{"formula": "Ca2SBr2", "sg": "P-3m1", "xc": "r2SCAN", "compression modulus [GPa]": 16}
{"formula": "ZnAl2Se2S2", "sg": "C2", "xc": "r2SCAN", "compression modulus [GPa]": 48}
{"formula": "cubic Hf-Ta-V compound HfTaV4", "sg": "F-43m, No. 216", "xc": "r2SCAN", "compression modulus [GPa]": 150}
{"formula": "cubic Laves phase NbCo2", "xc": "r2SCAN", "compression modulus [GPa]": 210}
{"formula": "tetragonal CrTiO4 (chromium titanium oxide)", "sg": "I4_1md, No. 109", "xc": "r2SCAN+U", "compression modulus [GPa]": 241}
{"formula": "Mn3AlC", "sg": "Pm-3m", "xc": "r2SCAN", "compression modulus [GPa]": 116}
{"formula": "rhombohedral Mn3CoSi4 (manganese cobalt silicide)", "sg": "R3, No. 146", "xc": "r2SCAN", "compression modulus [GPa]": 186}
{"formula": "monoclinic Na5AgO4 (sodium silver oxide)", "sg": "C2/m, No. 12", "xc": "r2SCAN", "compression modulus [GPa]": 57}
{"formula": "O3-LiMoO2", "xc": "r2SCAN+rVV10", "compression modulus [GPa]": 186}
{"formula": "rhombohedral CaMnTi8(PO4)12", "sg": "R-3, No. 148", "xc": "r2SCAN+U", "compression modulus [GPa]": 88}
{"formula": "hexagonal TiVGaN (titanium vanadium gallium nitride)", "sg": "P6_3mc, No. 186", "xc": "r2SCAN", "compression modulus [GPa]": 167}
{"formula": "CoMnV4O12", "sg": "C2/m", "xc": "r2SCAN+U", "compression modulus [GPa]": 67}
{"formula": "tetragonal Co-Ni-Be compound CoNi4Be", "sg": "P4/mmm, No. 123", "xc": "r2SCAN", "compression modulus [GPa]": 215}
{"formula": "trigonal Ti4VGe3 (titanium vanadium germanide)", "sg": "P-31m, No. 162", "xc": "r2SCAN", "compression modulus [GPa]": 145}
{"formula": "tetragonal SrPdGe3 (strontium palladium germanide)", "sg": "I4mm, No. 107", "xc": "r2SCAN+rVV10", "compression modulus [GPa]": 83}
{"formula": "monoclinic Mn4CoNi3Ge4 (manganese cobalt nickel germanide)", "sg": "Pm, No. 6", "xc": "r2SCAN", "compression modulus [GPa]": 117}